Computed values

Crystal, Space group, Case, Theory, Remark, Result
Nb3WSeTe7, No. 8, "point defect Ta_Nb (site 2 of 3), substitution level 1/9", HSE06, doubtful: it includes the strain energy of another functional's geometry, substitution energy 0.31 eV
chalcopyrite ZnSiAs2, I-42d, "Nb substituting for Zn, 6.25% Nb", PBEsol+DMFT, -, largest lasting moment of a d shell in the paramagnet 1.152 μB; largest instantaneous moment of a d shell 1.873 μB
LiLaPd, P-62m, -, r2SCAN, -, theoretical band gap 0.00 eV
Ag2PO4, No. 70, "(0 0 1) facet, t_film = 5.9 Å", PBEsol, -, work function 7.49 eV
La3Pt3P2, -, "(001) film, about 8 Å thick (on the ordered crystal's own axes), with Ag for the outermost Pt", HSE06, -, theoretical band gap 0.00 eV
ScWN3, No. 11, -, PBEsol, without LO-TO splitting, highest zone-center phonon 965 cm-1
Pt2CuZn, No. 123, "point defect Al_Zn, substitution level 1/8", PBEsol, "doubtful: the average over energy may be far from the value at the Fermi level itself, and can even change the other way", density of states within about 0.4 eV of the Fermi level 0.536 states/eV per atom
MgNbPt2, P4/mmm, "(110) surface, 4.0 Å film", HSE06, -, theoretical band gap 0.00 eV